r2SCAN predicts that NbO(PO4) (P4/n) has an exothermicity of the reaction with ice of 0.00 eV per molecule.
r2SCAN predicts that ZrO2 (Pca21) has an exothermicity of the reaction with ice of 0.00 eV per molecule.